{"formula": "Sn atom occupying an Zr site in amorphous Zr41Si11N48", "case": "sample mean, one value per site", "xc": "r2SCAN", "remark": "not checked against measurements; a learned potential made the glass; some hops differ from the host atom's; some hops end in hardly any well; sites were chosen for an easy hop of the host's atom", "activation energy of the vacancy hop relative to Zr's own (barrier difference less binding) [eV]": -1.45}
{"formula": "Au atom occupying an Zr site in amorphous Ru50Zr50", "case": "sample mean, one value per site", "xc": "PBEsol on r2SCAN geometries", "remark": "the same calculation in r2SCAN missed its lab check; a learned potential made the glass; some hops end in hardly any well; only 1 site gave a value; sites were chosen for an easy hop of the host's atom", "activation energy of the vacancy hop relative to Zr's own (barrier difference less binding) [eV]": 0.05}
{"formula": "Li atom occupying an Zr site in amorphous Cu50Zr50", "case": "sample mean, one value per site", "xc": "RPBE on r2SCAN geometries", "remark": "the same calculation in r2SCAN missed its lab check; a learned potential made the glass; only 1 site gave a value; sites were chosen for an easy hop of the host's atom", "activation energy of the vacancy hop relative to Zr's own (barrier difference less binding) [eV]": -0.04}
{"formula": "Hf on Zr's site in amorphous Cu50Zr50", "case": "mean over sites", "xc": "PBEsol on r2SCAN geometries", "remark": "the same calculation in r2SCAN missed its lab check; a learned potential made the glass; only 1 site gave a value; sites were chosen for an easy hop of the host's atom", "activation energy of the vacancy hop relative to Zr's own (barrier difference less binding) [eV]": 0.20}
{"formula": "In atom occupying an Zr site in amorphous Zr41Si11N48", "case": "sample mean, one value per site", "xc": "RPBE on r2SCAN geometries", "remark": "not checked against measurements; a learned potential made the glass; some hops differ from the host atom's; other atoms move most in some hops; sites were chosen for an easy hop of the host's atom", "activation energy of the vacancy hop relative to Zr's own (barrier difference less binding) [eV]": -1.47}
{"formula": "Pd atom occupying an Zr site in amorphous Ru50Zr50", "case": "sample mean, one value per site", "xc": "RPBE on r2SCAN geometries", "remark": "the same calculation in r2SCAN missed its lab check; a learned potential made the glass; some hops end in hardly any well; only 1 site gave a value; sites were chosen for an easy hop of the host's atom", "activation energy of the vacancy hop relative to Zr's own (barrier difference less binding) [eV]": 0.00}